Computed values

- SnAg2F6 (space group P-31m, No. 162): PBE density ρ 5.061 g/cc, nearest-neighbor distance averaged over all atoms 2.119 Å, length of lattice vector a 5.749 Å, unit-cell edge length c 5.139 Å, average distance from the Ag site to its 6 nearest neighbors 2.504 Å
- YVAl6 (space group Cmmm), Amm2 order with 80% unlike pairs: PBEsol density ρ 3.770 g/cc, nearest-neighbor distance averaged over all atoms 2.731 Å, length of lattice vector a 5.606 Å, lattice parameter b 16.82 Å, unit-cell edge length c 5.637 Å